Computed values

| Formula | Space group | Method | Remark | Maximum zone-center phonon frequency (no LO-TO splitting) [1/cm] |
|---|---|---|---|---|
| CuAgFrPo₂ | #119 | PET-MAD-S 1.6 (machine-learned potential) | doubtful: it relaxed to a cell whose proportions differ from the given one's by over 8%; without LO-TO splitting | 138 |
| Al₃CuSc₃Si₂ | #189 | MACE-MPA-0 (machine-learned potential) | without LO-TO splitting | 320 |